[r2SCAN ΔSCF on r2SCAN+rVV10 geometries] bare Cu(111) slab, C atom (bonded to H, C and S; one of 2 alike) of intact adsorbed thiophene, coverage 1.14 per nm² (remark: its lab check passed, but had no case like this): C 1s BE (vs. EF, one-point calibration to experiment) = 284.78 eV
[RPBE ΔSCF on r2SCAN+rVV10 geometries] Ru(0001), with a quarter layer of O in hcp hollows (2×2), C atom (bonded to H, 2 C and Ru, and to Ru of the surface) of intact adsorbed (benzene)(1,3-cyclohexadiene)ruthenium, coverage 0.99 per nm² (remark: its lab check passed, but had no case like this): C 1s BE (vs. EF, one-point calibration to experiment) = 284.38 eV
[PBEsol ΔSCF on r2SCAN+rVV10 geometries] hydroxylated α-Al2O3(0001) surface with 15.3 bridging OH groups per nm², C atom (in C5H5Mg; bonded to H, 2 C and Mg; one of 5 alike) of the adsorbed product of the step O-H* + MgCp2 → O-Mg(C5H5)* + CpH, coverage 0.73 per nm² (remark: its lab check passed, but had no case like this; the product may have lower forms): C 1s core ionization energy (relative to the vacuum level of the surface with no adsorbate, calibrated using one experimental peak) = 288.25 eV
[RPBE ΔSCF on r2SCAN+rVV10 geometries] Ir(111), with a quarter layer of O in fcc hollows (2×2), C atom (bonded to O and 2 C, and to O of the surface) of intact adsorbed acetylacetone (enol), coverage 0.98 per nm² (remark: its lab check passed, but had no case like this; a bond of the surface opens): C 1s BE (vs. EF, one-point calibration to experiment) = 286.63 eV